Compound, Symmetry, Case, Theory, Remark, Weakest principal silicon-29 hyperfine coupling [MHz], Middle principal silicon-29 HFC value by magnitude [MHz], Largest-magnitude principal value of the ²⁹Si hyperfine tensor [MHz]
diamond cubic Si, Fd-3m, "Au on Si's site next to C on Si's site, charge 0, spin 1/2, about Cs symmetry, nucleus: Si with 4 Si at 2.36 Å, 3.87 Å from the atom with the most spin", hybrid DFT (HSE06), the isotropic part lacks core polarization, -10.7, -11.0, -20.4
4H-silicon carbide, -, "Mn-on-Si substitution, 4H polytype, charge -1, spin 2, on the quasi-cubic site of Si, about Cs symmetry, nucleus: Si with 4 C at 1.87 to 1.90 Å, 3.05 Å from the atom with the most spin", hybrid DFT (HSE06), the isotropic part lacks core polarization, -4.93, -5.19, -7.43